First-principles data

At the r²SCAN+rVV10 level, Hg2PdF4 [Immm] shows a frequency of the lowest-lying optical mode of 47 cm^-1, a frequency of the highest optical mode at the Γ point (LO–TO splitting included) of 527 cm^-1, a combined spectral width of the hyperbolic regions of 172 cm^-1 and a lowest IR-active phonon frequency of 63 cm^-1.